Calculated properties

Compound, Space group, System, Theory, Remark, Result, expt.
Ti4Te3SeH4I4, "R3m, rhombohedral", at the lattice parameters of Hf4Te3SeH4I4, r2SCAN+rVV10, -, mean nearest-neighbour (NN) spacing 2.479 angstrom; average Ti-site bond length (3 nearest neighbors) 2.149 angstrom, -
rubidium lead trichloride, "R-3, rhombohedral", "(11-20)-plane biaxial strain: +1.6%, cell clamped out of plane", HSE06, -, mean nearest-neighbour (NN) spacing 2.912 angstrom; min. Rb–1NN distance 3.299 angstrom; distance from rubidium to the furthest atom in its first coordination sphere 3.432 angstrom, -
L12 Pd3Sn, Pm-3m, "-3% biaxial strain in the (001) plane, other dimensions held", r2SCAN, -, mean nearest-neighbour (NN) spacing 2.745 angstrom; min. Sn–1NN distance 2.745 angstrom; distance from tin to the furthest atom in its first coordination sphere 2.788 angstrom, -
C40 NbSi2, P6222, "+3% biaxial strain in the (10-10) plane, other dimensions held", r2SCAN, -, mean nearest-neighbour (NN) spacing 2.640 angstrom; min. Nb–1NN distance 2.672 angstrom; distance from niobium to the furthest atom in its first coordination sphere 2.900 angstrom, -
In4AlN3As2, "Cm, monoclinic", "[010] axis strained by +2%, remaining dimensions unchanged", r2SCAN, -, mean nearest-neighbour (NN) spacing 2.186 angstrom; min. Al–1NN distance 1.878 angstrom; distance from aluminum to the furthest atom in its first coordination sphere 2.072 angstrom, -
La2Li3AlSn4, P-4m2, on the lattice of La2Ag3AlSn4, PBEsol, -, mean nearest-neighbour (NN) spacing 2.838 angstrom; mean radius of the first coordination shell around the lithium site 2.734 angstrom, -
La3Pt3Bi4, "I-43d, cubic", "(001)-plane biaxial strain: +2%, cell clamped out of plane", r2SCAN, -, mean nearest-neighbour (NN) spacing 2.965 angstrom; min. Bi–1NN distance 2.879 angstrom; distance from bismuth to the furthest atom in its first coordination sphere 2.904 angstrom, -
In2Sb2STe5, -, "nanosheet, at the lattice parameters of Bi2Sb2STe5", PBEsol, -, mean nearest-neighbour (NN) spacing 2.852 angstrom; vertical height h between the lowest and highest atoms 6.873 angstrom; average In-site bond length (6 nearest neighbors) 2.913 angstrom, -
Ni4CuAgIn6, "P2/m, monoclinic", "[100] axis strained by +2.4%, remaining dimensions unchanged", r2SCAN, -, mean nearest-neighbour (NN) spacing 2.664 angstrom; min. In–1NN distance 2.643 angstrom; distance from indium to the furthest atom in its first coordination sphere 3.254 angstrom, -
Ti3Co3NiPtAl2, "Cm, monoclinic", "[010] axis strained by -3.6%, remaining dimensions unchanged", r2SCAN, -, mean nearest-neighbour (NN) spacing 2.483 angstrom; min. Pt–1NN distance 2.539 angstrom; distance from platinum to the furthest atom in its first coordination sphere 3.116 angstrom, -
TaTi4S6Se4, "P3m1, trigonal", at the lattice parameters of TaSn4S6Se4, r2SCAN+rVV10, -, mean nearest-neighbour (NN) spacing 2.527 angstrom; average Ti-site bond length (6 nearest neighbors) 2.525 angstrom, -
Nb7Co6, "R-3m, rhombohedral", "[11-20] axis strained by +1.5%, remaining dimensions unchanged", r2SCAN, -, mean nearest-neighbour (NN) spacing 2.535 angstrom; min. Nb–1NN distance 2.504 angstrom; distance from niobium to the furthest atom in its first coordination sphere 3.176 angstrom, -
GaBNSb, "P3m1, trigonal", at the lattice parameters of AlBNSb, r2SCAN+rVV10, -, mean nearest-neighbour (NN) spacing 1.977 angstrom; mean radius of the first coordination shell around the gallium site 2.737 angstrom, -
yttrium sulfofluoride, "P4/nmm, tetragonal", at the lattice parameters of NdSF, PBEsol, -, mean nearest-neighbour (NN) spacing 2.605 angstrom; average Y-site bond length (4 nearest neighbors) 2.488 angstrom, -
Sn8S5SeTe2, "P2/m, monoclinic", at the lattice parameters of Pb8S5SeTe2, r2SCAN, -, mean nearest-neighbour (NN) spacing 2.866 angstrom; average Sn-site bond length (6 nearest neighbors) 3.078 angstrom, -
Bi2SeO6, "Cmce, orthorhombic", at the lattice parameters of Bi2TeO6, r2SCAN, -, mean nearest-neighbour (NN) spacing 2.038 angstrom; average Se-site bond length (6 nearest neighbors) 1.900 angstrom, -
Y12AlSn3, "P4/mmm, tetragonal", at the lattice parameters of La12AlSn3, r2SCAN, -, mean nearest-neighbour (NN) spacing 3.541 angstrom; average Y-site bond length (12 nearest neighbors) 3.559 angstrom, -
Ag2O3, Fdd2, +1.12% shear strain between [010] and [001], HSE06, -, mean nearest-neighbour (NN) spacing 1.960 angstrom; min. Ag–1NN distance 1.938 angstrom; distance from silver to the furthest atom in its first coordination sphere 2.042 angstrom, -
antiperovskite Ca3SnO, -, "[111] axis strained by +1.5%, remaining dimensions unchanged", HSE06, -, mean nearest-neighbour (NN) spacing 2.626 angstrom; min. Sn–1NN distance 3.417 angstrom; distance from tin to the furthest atom in its first coordination sphere 3.451 angstrom, -
β-oxygen, -, -, r2SCAN+D3(BJ), doubtful, mean nearest-neighbour (NN) spacing 1.207 angstrom; a 3.354 angstrom; lattice constant c 11.23 angstrom; minimum nearest-neighbour distance for O 1.207 angstrom, "a = 3.307, c = 11.256 Å (β)"
CaPtGa6, "P4/mmm, tetragonal", "(001)-plane biaxial strain: +1%, cell clamped out of plane", r2SCAN, -, mean nearest-neighbour (NN) spacing 2.636 angstrom; min. Ca–1NN distance 3.300 angstrom; distance from calcium to the furthest atom in its first coordination sphere 3.448 angstrom, -
Ti4TaCrB4, "P3m1, trigonal", at the lattice parameters of Ti4TaCrC4, PBEsol, -, mean nearest-neighbour (NN) spacing 2.103 angstrom; average B-site bond length (6 nearest neighbors) 2.135 angstrom, -
ZrCu2Ni2In, "P-4m2, tetragonal", at the lattice parameters of YCu2Ni2In, r2SCAN, -, mean nearest-neighbour (NN) spacing 2.623 angstrom; average Zr-site bond length (16 nearest neighbors) 2.972 angstrom, -
MgZnGa4O8, "Amm2, orthorhombic", at the lattice parameters of MgZnAl4O8, r2SCAN, -, mean nearest-neighbour (NN) spacing 1.918 angstrom; average Ga-site bond length (6 nearest neighbors) 1.945 angstrom, -
Pt5SSe8Te, "P3m1, trigonal", "(0001)-plane biaxial strain: +2.25%, cell clamped out of plane", r2SCAN+D3(BJ), -, mean nearest-neighbour (NN) spacing 2.540 angstrom; min. Pt–1NN distance 2.477 angstrom; distance from platinum to the furthest atom in its first coordination sphere 2.633 angstrom, -
As2STe2, P2/m, on the lattice of Sb2STe2, r2SCAN+D3(BJ), -, mean nearest-neighbour (NN) spacing 2.675 angstrom; average As-site bond length (6 nearest neighbors) 2.891 angstrom, -
Pd5In, C2/m, on the lattice of Pd5Ag, r2SCAN, -, mean nearest-neighbour (NN) spacing 2.770 angstrom; average In-site bond length (12 nearest neighbors) 2.787 angstrom, -
zinc antimonate, "C2, monoclinic", at the lattice parameters of ZnV2O6, PBEsol, doubtful, mean nearest-neighbour (NN) spacing 1.902 angstrom; average Sb-site bond length (2 nearest neighbors) 1.873 angstrom, -
Sc8Si, "I4/mmm, tetragonal", at the lattice parameters of Hf8Si, r2SCAN, -, mean nearest-neighbour (NN) spacing 3.000 angstrom; average Sc-site bond length (12 nearest neighbors) 3.103 angstrom, -
ordered Mg0.5Cd0.5Se, "Amm2, orthorhombic", "(100)-plane biaxial strain: +1%, cell clamped out of plane", HSE06, -, mean nearest-neighbour (NN) spacing 2.607 angstrom; min. Cd–1NN distance 2.657 angstrom; distance from cadmium to the furthest atom in its first coordination sphere 2.790 angstrom, -
CsRbLi2Br4, "Imm2, orthorhombic", +2.4% [100]/[010] shear strain, r2SCAN, -, mean nearest-neighbour (NN) spacing 2.780 angstrom; min. Li–1NN distance 2.479 angstrom; distance from lithium to the furthest atom in its first coordination sphere 2.611 angstrom, -
CaRuNi3O8, R-3m, on the lattice of BaRuNi3O8, r2SCAN, -, mean nearest-neighbour (NN) spacing 1.988 angstrom; average Ca-site bond length (6 nearest neighbors) 2.652 angstrom, -